{"compound": "pre-reactive complex of the gas-phase protonolysis reaction RuOF4 + CH3CH(CH3)OH -> RuO(CH3CH(CH3)O)F3 + HF", "system": "singlet state", "method": "ωB97X-D3(BJ)", "interatomic distance R(Ru-F) for the bond cleaved during the reaction [Å]": 1.86, "Mayer bond order of the Ru–F bond broken in the reaction": 0.79, "interatomic distance R(H-O) for the bond cleaved during the reaction [Å]": 0.97, "Mayer bond order of the H–O bond broken in the reaction": 0.94, "Ru-O bond distance (bond that forms during the reaction) [Å]": 2.29, "Mayer bond index of the Ru-O bond that the reaction creates": 0.38}
{"compound": "transition state for conversion of RuO(NH2)F3 and NH3 into RuO(NH2)2F2 and HF by homogeneous vapor-phase protonolysis", "system": "singlet PES", "method": "ωB97X-D3(BJ)", "r(Ru–F) for the bond being broken [Å]": 2.32, "Ru–F Mayer BO (bond being broken)": 0.36, "r(H–N) for the bond being broken [Å]": 1.27, "H–N Mayer BO (bond being broken)": 0.47, "forming Ru–N bond length [Å]": 2.01, "Mayer bond index for the forming Ru-N bond": 0.78}